Simulation summary

Calculations on wurtzite InAs with hybrid DFT (HSE06) yield a bulk elastic modulus of 58 GPa. Experimentally, InAs (4-coordinated, F-43m) has a bulk modulus of 59.2 GPa.

Calculations on AlCo<sub>3</sub>Nb<sub>2</sub> (space group #194) with MACE-MPA-0 (machine-learned potential) yield a bulk elastic modulus of 199 GPa.

Calculations on BaTi4S8 (space group R-3m) with hybrid DFT (HSE06) yield a bulk elastic modulus of 45 GPa.

With PET-OMat-S (machine-learned potential), we obtain for SnCe<sub>3</sub>La<sub>3</sub>Mg (space group #115) a bulk elastic modulus of 33 GPa.

Calculations on In<sub>3</sub>MgSr<sub>4</sub> (space group #166) with DFT (r2SCAN) yield a bulk elastic modulus of 28 GPa.

Calculations on Hf4SiC2 (space group Cmcm) with DFT-PBEsol yield a bulk elastic modulus of 186 GPa.

Calculations on GaCdAsS (space group #160) with PET-MAD-S 1.6 (machine-learned potential) yield a bulk elastic modulus of 61 GPa.

With PET-OMat-S (machine-learned potential), we obtain for LaPuBr6 (space group P-3) a bulk elastic modulus of 26 GPa.

Calculations on CrSeBr (space group #59) with rVV10 yield a bulk elastic modulus of 32 GPa.

Calculations on CrTaHfN<sub>3</sub> (space group #12) with MACE-MPA-0 (machine-learned potential) yield a bulk elastic modulus of 209 GPa.

With DFT (r2SCAN), we obtain for Be2HgSeTe3Zn (space group Pmm2, #25) a bulk elastic modulus of 55 GPa.

With MACE-MPA-0 (machine-learned potential), we obtain for Al<sub>4</sub>PtCu<sub>7</sub>Ru<sub>2</sub> (space group #38) a bulk elastic modulus of 138 GPa.

Calculations on GaIn<sub>4</sub>AsSb<sub>4</sub> (space group #119) with SevenNet-l3i5 (machine-learned potential) yield a bulk elastic modulus of 37 GPa.

With EAM (force field), we obtain for Cu<sub>2</sub>NiPd (space group #166) a bulk elastic modulus of 135 GPa.

With DFT-PBEsol, we obtain for Ca5ZnIn4 (space group P4/mmm) a bulk elastic modulus of 38 GPa.

With SevenNet-0 (machine-learned potential), we obtain for IrCo<sub>7</sub>Ge<sub>8</sub> (space group #146) a bulk elastic modulus of 140 GPa.

With DFT-PBEsol, we obtain for Y4CSeS2 (space group P2/m) a bulk elastic modulus of 100 GPa.

With DFT (r2SCAN), we obtain for SnSiGe<sub>2</sub>Se<sub>8</sub> (space group #5) a bulk elastic modulus of 19 GPa.

With vdW-DF3-opt1, we obtain for Pd<sub>3</sub>RhCa<sub>2</sub>Ge<sub>4</sub> (space group #115) a bulk elastic modulus of 110 GPa.

Calculations on KLiTe (space group P4/nmm) with PET-OMat-S (machine-learned potential) yield a bulk elastic modulus of 19 GPa.

Calculations on SnWS<sub>4</sub> (space group #1) with rVV10 yield a bulk elastic modulus of 34 GPa.

Calculations on PtHf<sub>2</sub>Se<sub>4</sub>S<sub>2</sub> (space group #8) with PET-OMat-S+D3(BJ) (machine-learned potential) yield a bulk elastic modulus of 40 GPa.

With PET-MAD-S 1.6 (machine-learned potential), we obtain for Li2RaSiS4 (space group I-42m) a bulk elastic modulus of 44 GPa.

Calculations on RbLiTe (space group P4/nmm) with PET-OMat-S (machine-learned potential) yield a bulk elastic modulus of 18 GPa.